Relaxed structures from a DFT study of La on Hf's site next to N on O's site in HfO2 (Pca21); at a 3-fold site of O

They can include metastable forms, forms that only their symmetry keeps from distorting, and reference structures, such as a clean host or a free molecule. Many lattices were held, and may come from another functional. Learned potentials proposed many of the starting structures, and made any amorphous part.

A supercell with the defect (31 Hf, 1 La, 1 N and 63 O atoms, charge +2), relaxed in r2SCAN:
96
Lattice="10.4922 0 0 0 5.0301 10.1176 5.2461 -10.0602 0" pbc="T T T"
Hf 10.657 -8.891 0.013
Hf 10.669 -3.842 0.009
Hf 2.791 -1.199 0.009
O 6.652 -5.213 1.249
O 3.966 -4.74 1.208
O 1.383 -0.212 1.22
O 9.263 0.199 1.242
O 11.878 -5.252 1.298
O 9.268 -4.835 1.275
O 6.624 -0.23 1.261
O 4.015 0.179 1.261
O 5.941 -7.94 1.795
O 11.178 -7.912 1.839
O 8.592 -7.213 1.769
O 13.842 -7.206 1.812
O 5.954 -2.883 1.817
O 8.593 -2.179 1.767
O 11.189 -2.888 1.863
O 3.303 -2.146 1.87
Hf 5.058 -6.179 2.247
Hf 2.467 1.113 2.425
Hf 10.304 -6.204 2.529
Hf 12.931 -3.865 2.544
Hf 7.749 -3.806 2.471
Hf 5.06 -1.188 2.53
Hf 10.338 -1.154 2.529
Hf 7.669 1.139 2.482
O 1.304 -0.207 3.731
O 8.95 0.045 3.706
O 11.668 -5.204 3.826
O 3.866 -5.098 3.768
O 9.074 -4.806 3.812
O 6.416 -0.186 3.797
O 3.822 0.264 3.802
O 6.428 -5.333 3.888
O 7.128 -7.543 4.114
N 5.941 -6.668 4.179
O 12.6 -7.891 4.325
O 7.133 -2.958 4.306
O 4.527 -2.171 4.349
O 9.793 -2.148 4.347
O 9.819 -7.181 4.372
O 12.464 -2.907 4.398
Hf 13.133 -6.107 5.122
Hf 10.666 -3.791 5.073
Hf 7.978 -1.242 5.06
Hf 2.765 -1.122 5.054
Hf 5.428 1.161 5.059
La 10.44 1.283 5.116
Hf 8.21 -6.098 5.211
Hf 5.376 -3.803 5.152
O 14.473 -4.823 6.317
O 6.599 -0.207 6.317
O 4.027 0.224 6.305
O 6.689 -5.171 6.352
O 11.889 -5.189 6.379
O 9.353 -4.828 6.375
O 11.896 -0.201 6.368
O 9.111 0.046 6.41
O 8.739 2.762 6.66
O 8.581 -2.256 6.836
O 6.038 2.217 6.824
O 5.931 -2.857 6.897
O 11.209 -2.846 6.888
O 3.338 -2.129 6.9
O 3.402 2.854 6.902
O 0.82 2.24 7.095
Hf 15.586 -6.164 7.612
Hf 12.947 -3.793 7.617
Hf 10.314 -1.186 7.608
Hf 5.069 -1.137 7.597
Hf 7.7 1.147 7.577
Hf 2.462 1.157 7.625
Hf 10.371 -6.206 7.65
Hf 7.716 -3.855 7.652
O 14.347 -4.811 8.837
O 6.5 -0.178 8.84
O 3.879 0.203 8.842
O 6.482 -5.239 8.864
O 11.736 -5.196 8.873
O 9.104 -4.846 8.874
O 11.722 -0.206 8.877
O 9.118 0.219 8.88
O 7.165 -2.862 9.42
O 12.416 -2.859 9.44
O 9.787 -2.177 9.386
O 7.172 2.203 9.355
O 4.567 2.882 9.43
O 9.791 2.887 9.395
O 4.561 -2.112 9.466
O 1.975 2.104 9.511
Hf 5.406 -3.863 10.095
Hf 8.074 -1.171 10.108
Hf 13.253 -1.136 10.1
Hf 5.439 1.202 10.086
Hf 8.051 3.885 10.101

A supercell with the defect (31 Hf, 1 La, 1 N and 63 O atoms, charge +2), relaxed in HSE06:
96
Lattice="10.4922 0 0 0 5.0301 10.1176 5.2461 -10.0602 0" pbc="T T T"
Hf 10.655 -8.889 0.021
Hf 8.071 -6.206 0.001
Hf 10.666 -3.838 0.017
Hf 2.79 -1.203 0.016
O 3.974 -4.748 1.206
O 1.395 -0.201 1.223
O 9.273 0.187 1.246
O 6.655 -5.208 1.258
O 11.885 -5.242 1.304
O 9.274 -4.844 1.281
O 6.632 -0.219 1.264
O 4.02 0.172 1.268
O 5.951 -7.93 1.782
O 11.187 -7.901 1.827
O 8.601 -7.224 1.761
O 13.853 -7.218 1.796
O 5.964 -2.872 1.803
O 8.601 -2.189 1.758
O 11.196 -2.877 1.852
O 3.313 -2.156 1.857
Hf 5.056 -6.181 2.25
Hf 2.469 1.114 2.431
Hf 10.304 -6.207 2.537
Hf 12.929 -3.863 2.549
Hf 7.751 -3.801 2.477
Hf 5.06 -1.193 2.537
Hf 10.339 -1.154 2.536
Hf 7.669 1.142 2.489
O 1.297 -0.196 3.733
O 8.95 0.047 3.714
O 11.654 -5.195 3.834
O 3.84 -5.113 3.76
O 9.061 -4.816 3.815
O 6.409 -0.178 3.8
O 3.813 0.249 3.806
O 6.402 -5.347 3.904
O 7.105 -7.521 4.113
N 5.935 -6.674 4.17
O 12.592 -7.879 4.311
O 7.126 -2.95 4.296
O 4.52 -2.185 4.338
O 9.784 -2.157 4.332
O 9.808 -7.195 4.36
O 12.451 -2.894 4.385
Hf 13.131 -6.111 5.129
Hf 10.666 -3.785 5.081
Hf 7.982 -1.243 5.067
Hf 2.765 -1.127 5.06
Hf 5.426 1.16 5.066
La 10.45 1.279 5.129
Hf 8.217 -6.102 5.221
Hf 5.382 -3.797 5.168
O 14.488 -4.835 6.317
O 6.608 -0.199 6.32
O 4.037 0.214 6.308
O 6.706 -5.161 6.355
O 11.903 -5.178 6.386
O 9.369 -4.845 6.377
O 11.908 -0.192 6.374
O 9.12 0.036 6.418
O 8.748 2.75 6.647
O 8.593 -2.272 6.819
O 6.052 2.228 6.81
O 5.943 -2.844 6.886
O 11.219 -2.834 6.877
O 3.35 -2.143 6.885
O 3.418 2.843 6.892
O 0.835 2.255 7.08
Hf 15.588 -6.171 7.618
Hf 12.948 -3.789 7.624
Hf 10.314 -1.191 7.619
Hf 5.067 -1.138 7.604
Hf 7.703 1.146 7.581
Hf 2.461 1.164 7.632
Hf 10.377 -6.212 7.657
Hf 7.718 -3.851 7.661
O 14.335 -4.821 8.841
O 6.488 -0.165 8.844
O 3.866 0.192 8.843
O 6.469 -5.227 8.867
O 11.725 -5.187 8.879
O 9.094 -4.858 8.878
O 11.71 -0.195 8.883
O 9.105 0.207 8.888
O 7.162 2.214 9.341
O 7.153 -2.85 9.407
O 12.402 -2.846 9.425
O 9.772 -2.19 9.375
O 4.548 -2.125 9.447
O 4.557 2.87 9.419
O 9.781 2.876 9.381
O 1.963 2.115 9.501
Hf 5.403 -3.859 10.102
Hf 13.25 -1.138 10.104
Hf 5.438 1.207 10.092
Hf 8.049 3.881 10.107

A supercell with the defect (31 Hf, 1 La, 1 N and 63 O atoms, charge +2), relaxed in PBEsol:
96
Lattice="10.4922 0 0 0 5.0301 10.1176 5.2461 -10.0602 0" pbc="T T T"
Hf 10.658 -8.893 0.011
Hf 10.669 -3.842 0.007
Hf 2.792 -1.199 0.008
O 3.963 -4.734 1.212
O 1.381 -0.213 1.226
O 9.263 0.2 1.248
O 11.876 -5.253 1.303
O 6.653 -5.212 1.254
O 9.267 -4.835 1.278
O 6.623 -0.232 1.264
O 4.014 0.18 1.264
O 5.944 -7.939 1.794
O 11.177 -7.914 1.837
O 8.592 -7.213 1.768
O 13.84 -7.205 1.807
O 5.955 -2.883 1.815
O 8.596 -2.177 1.764
O 11.189 -2.887 1.86
O 3.302 -2.143 1.87
Hf 5.056 -6.18 2.247
Hf 2.466 1.112 2.424
Hf 10.301 -6.205 2.527
Hf 12.929 -3.866 2.543
Hf 7.749 -3.804 2.469
Hf 5.059 -1.187 2.528
Hf 10.338 -1.149 2.53
Hf 7.669 1.138 2.481
O 1.302 -0.201 3.739
O 8.956 0.053 3.715
O 11.666 -5.204 3.828
O 3.868 -5.101 3.772
O 9.075 -4.804 3.815
O 6.422 -0.192 3.802
O 3.825 0.264 3.806
O 6.425 -5.343 3.902
O 7.12 -7.545 4.111
N 5.942 -6.681 4.177
O 12.587 -7.891 4.321
O 7.133 -2.965 4.306
O 4.525 -2.17 4.347
O 9.791 -2.146 4.342
O 9.812 -7.182 4.369
O 12.462 -2.906 4.396
Hf 13.134 -6.109 5.121
Hf 10.666 -3.793 5.069
Hf 7.98 -1.242 5.057
Hf 2.766 -1.121 5.052
Hf 5.432 1.16 5.055
La 10.447 1.28 5.126
Hf 8.212 -6.098 5.212
Hf 5.375 -3.804 5.152
O 14.469 -4.823 6.322
O 6.6 -0.208 6.321
O 4.027 0.225 6.308
O 6.685 -5.176 6.359
O 11.888 -5.191 6.382
O 9.353 -4.827 6.381
O 11.894 -0.201 6.372
O 9.112 0.045 6.412
O 8.746 2.754 6.648
O 8.583 -2.258 6.831
O 6.04 2.216 6.82
O 5.931 -2.859 6.896
O 11.21 -2.848 6.884
O 3.338 -2.127 6.897
O 3.405 2.854 6.902
O 0.823 2.24 7.091
Hf 10.37 -6.208 7.65
Hf 15.585 -6.162 7.608
Hf 12.946 -3.793 7.614
Hf 10.313 -1.187 7.607
Hf 5.068 -1.135 7.595
Hf 7.7 1.146 7.574
Hf 2.462 1.155 7.625
Hf 7.715 -3.857 7.651
O 14.349 -4.81 8.841
O 6.502 -0.18 8.844
O 3.882 0.204 8.847
O 6.483 -5.242 8.871
O 11.738 -5.197 8.876
O 9.105 -4.846 8.878
O 11.722 -0.207 8.88
O 9.118 0.219 8.883
O 7.164 -2.865 9.418
O 12.415 -2.86 9.437
O 9.786 -2.177 9.383
O 7.172 2.203 9.351
O 4.567 2.883 9.43
O 9.789 2.885 9.388
O 4.561 -2.111 9.463
O 1.975 2.101 9.509
Hf 5.407 -3.863 10.094
Hf 8.075 -1.171 10.107
Hf 13.255 -1.134 10.099
Hf 5.442 1.199 10.085
Hf 8.053 3.886 10.099

A supercell with the defect (31 Hf, 1 La, 1 N and 63 O atoms, charge +2), relaxed in RPBE:
96
Lattice="10.4922 0 0 0 5.0301 10.1176 5.2461 -10.0602 0" pbc="T T T"
Hf 10.66 -8.894 0.003
Hf 2.794 -1.197 0
O 6.649 -5.221 1.242
O 3.956 -4.726 1.208
O 1.368 -0.229 1.218
O 9.251 0.215 1.237
O 11.867 -5.265 1.288
O 9.259 -4.821 1.264
O 6.612 -0.247 1.255
O 4.005 0.19 1.253
O 5.922 -7.961 1.814
O 8.573 -7.195 1.786
O 13.82 -7.186 1.838
O 5.936 -2.902 1.841
O 8.581 -2.16 1.785
O 11.16 -7.931 1.859
O 11.175 -2.906 1.882
O 3.286 -2.127 1.891
Hf 5.06 -6.183 2.241
Hf 2.463 1.113 2.418
Hf 10.301 -6.203 2.516
Hf 12.933 -3.868 2.536
Hf 7.749 -3.805 2.464
Hf 5.059 -1.184 2.523
Hf 10.341 -1.149 2.524
Hf 7.669 1.137 2.473
O 1.307 -0.207 3.734
O 8.966 0.058 3.704
O 11.684 -5.219 3.812
O 3.895 -5.077 3.771
O 9.09 -4.793 3.803
O 6.433 -0.202 3.793
O 3.832 0.283 3.797
O 6.444 -5.345 3.882
O 7.124 -7.567 4.135
N 5.936 -6.678 4.186
O 7.149 -2.978 4.326
O 7.365 2.15 4.343
O 9.829 -7.166 4.386
O 12.488 -2.926 4.418
O 4.542 -2.148 4.369
O 9.811 -2.131 4.367
Hf 2.763 -1.117 5.046
Hf 5.435 1.161 5.047
Hf 13.144 -6.109 5.106
Hf 5.369 -3.809 5.136
Hf 10.672 -3.797 5.059
Hf 7.979 -1.24 5.05
La 10.432 1.287 5.106
Hf 8.212 -6.093 5.201
O 6.673 -5.188 6.348
O 14.458 -4.811 6.314
O 6.589 -0.221 6.312
O 4.015 0.24 6.298
O 11.878 -5.21 6.367
O 9.339 -4.806 6.372
O 11.877 -0.207 6.353
O 9.106 0.06 6.394
O 8.735 2.77 6.665
O 6.021 2.199 6.842
O 5.909 -2.881 6.92
O 11.196 -2.866 6.902
O 8.563 -2.232 6.86
O 3.318 -2.104 6.926
O 3.384 2.871 6.916
O 0.797 2.213 7.107
Hf 10.367 -6.204 7.642
Hf 15.59 -6.162 7.602
Hf 7.713 -3.858 7.642
Hf 12.947 -3.797 7.605
Hf 10.315 -1.181 7.593
Hf 5.072 -1.135 7.589
Hf 7.702 1.149 7.569
Hf 2.462 1.15 7.614
O 14.364 -4.797 8.829
O 6.518 -0.196 8.835
O 3.898 0.22 8.838
O 6.501 -5.258 8.862
O 11.753 -5.21 8.862
O 9.119 -4.832 8.868
O 11.737 -0.221 8.865
O 9.135 0.235 8.867
O 7.183 -2.883 9.44
O 9.809 -2.157 9.403
O 7.19 2.186 9.372
O 9.806 2.904 9.412
O 12.44 -2.882 9.463
O 4.584 -2.089 9.496
O 1.994 2.086 9.525
O 4.586 2.901 9.45
Hf 5.41 -3.865 10.087
Hf 8.078 -1.168 10.095
Hf 13.258 -1.135 10.093
Hf 5.443 1.196 10.08
Hf 10.674 1.187 10.115
Hf 8.055 3.89 10.094
